{"compound": "CdPd7", "space_group": "Fm-3m", "system": "under uniaxial strain of -1.2% in the [110] direction", "method": "r²SCAN+D3(BJ)", "cell volume per atom [Å3/atom]": 15.0}
{"compound": "ordered TiSi0.5Ge0.5", "space_group": "P2/m", "method": "r²SCAN+SOC", "remark": "doubtful", "⟨v_F⟩ [10⁵ m/s]": 3.634}
{"compound": "ordered InP0.75Sb0.25", "space_group": "R3m", "method": "PET-OMat-S (machine-learned potential)", "compression modulus [GPa]": 50}
{"compound": "Ca6Te2Se3", "space_group": "C2/m", "method": "DFT-LDA", "lowest zone-center optical phonon frequency (negative if imaginary) [1/cm]": 70.55}
{"compound": "F5N2P", "space_group": "Immm", "method": "r²SCAN+D3(BJ)", "E_f [eV/atom]": -2.00}
{"compound": "MgCd2Se2Te", "space_group": "Cm", "system": "on the lattice of MgZn2Se2Te", "method": "r2SCAN meta-GGA", "calculated band gap E_g [eV]": 1.87}
{"compound": "IrV", "space_group": "Pm-3m", "method": "RPA@PBEsol", "remark": "doubtful: it includes the strain energy of another functional's geometry", "E_f [eV/atom]": -0.28}
{"compound": "Rh3Pt3Au2Zn4", "space_group": "I4/mmm", "method": "SOGGA", "cell volume per atom [Å3/atom]": 14.1}
{"compound": "ordered Mg0.25Cd0.25Zn0.5S", "space_group": "P-42m", "system": "at the lattice parameters of MgCdZn2Se4", "method": "HISS", "calculated minimum direct energy gap [eV]": 3.076}
{"compound": "Au5Nb", "space_group": "Cmmm", "system": "under uniaxial strain of -0.8% in the [001] direction", "method": "r2SCAN meta-GGA", "unit-cell edge length a [Å]": 4.387, "b-axis length [Å]": 12.13, "cell parameter along the c axis [Å]": 3.974, "density [g/cm³]": 16.92, "avg. NN distance r_NN [Å]": 2.808, "minimum first-shell coordination distance d_min of Au [Å]": 2.806}
{"compound": "Ta3MoC4", "space_group": "Pmmm", "method": "r²SCAN+SOC", "density of states within about 0.2 eV of the Fermi energy [states/eV per atom]": 0.384}
{"compound": "Al2InO6Sc", "space_group": "P-3m1", "method": "SevenNet-l3i5 (machine-learned potential)", "cell volume per atom [Å3/atom]": 10.9}
{"compound": "BeTe2Zn", "space_group": "P-4m2", "method": "HSE12s", "calculated band gap E_g [eV]": 2.58}
{"compound": "CSnTi2", "space_group": "R-3m", "method": "r2SCAN meta-GGA", "calculated band gap E_g [eV]": 0.00}
{"compound": "Rh5Zn", "space_group": "P4/mmm", "method": "DFT (PBEsol)", "remark": "without LO-TO splitting", "highest Γ-point phonon frequency [1/cm]": 245}
{"compound": "CaLa2Ru", "space_group": "R-3m", "method": "DFT (PBEsol)", "cell volume per atom [Å3/atom]": 33.9}
{"compound": "As3GaNi4", "space_group": "P-6m2", "method": "DFT (PBEsol)", "lowest zone-center optical phonon frequency (negative if imaginary) [1/cm]": 86.69}
{"compound": "CsNaO4Os", "space_group": "I-4", "system": "(100) in-plane biaxial strain of -1%", "method": "r2SCAN meta-GGA", "cell parameter along the c axis [Å]": 7.963, "density [g/cm³]": 4.216, "avg. NN distance r_NN [Å]": 2.050, "minimum first-shell coordination distance d_min of Na [Å]": 2.310, "longest Na–neighbour distance in the first coordination sphere [Å]": 2.325, "relative change in the (100) interplanar spacing [%]": 0.756}
{"compound": "Rb2NaP", "space_group": "P63/mmc", "system": "+1.5% biaxial strain in the (0001) plane, other dimensions held", "method": "DFT-LDA", "strain energy per atom [meV atom⁻¹]": 2.134, "mean biaxial stress (tension positive) [GPa]": 0.711}
{"compound": "ordered Ga1.5Al1.5BP4", "space_group": "R3m", "method": "DFT (PBEsol)", "second-order elastic constant C13 [GPa]": 50.46, "second-order elastic constant C33 [GPa]": 216.9, "second-order elastic constant C44 [GPa]": 48.29, "Poisson's ratio (Voigt–Reuss–Hill average)": 0.258, "H_V (empirical estimate) [GPa]": 8.319, "longitudinal sound velocity v_l (polycrystalline) [km/s]": 7.254}
{"compound": "AgAlCu2O4", "space_group": "I-42m", "method": "HISS", "highest spin moment of any atom [μB]": 0.794}
{"compound": "NiSbTe", "space_group": "P3m1", "method": "BEEF-vdW", "lowest zone-center optical phonon frequency (negative if imaginary) [1/cm]": 92.95}
{"compound": "Mg3AuGa3Ge2", "space_group": "P-62m", "method": "DFT (PBEsol)", "E_f [eV/atom]": -0.25}
{"compound": "AgAl2C2Cl8CuO2", "space_group": "P1", "system": "+1.5% strain along the [010] axis, no transverse cell relaxation", "method": "r²SCAN+D3(BJ)", "remark": "without LO-TO splitting", "highest Γ-point phonon frequency [1/cm]": 2199}